formula	system	functional	remark	eigenvalue of A(³¹P) closest to zero [MHz]	intermediate-magnitude principal value of the ³¹P hyperfine tensor [MHz]	³¹P HFC Azz (principal value of largest magnitude) [MHz]
zircon-type hafnium orthosilicate	aluminum atom occupying a silicon lattice site neighboring a phosphorus atom occupying a silicon lattice site, charge -1, spin 1/2, about C1 symmetry, nucleus: P with 4 O at 1.60 to 1.69 Å, part of the defect and with the most spin	HSE06	this charge is never the stable one; the isotropic part lacks core polarization	2786	2827	3198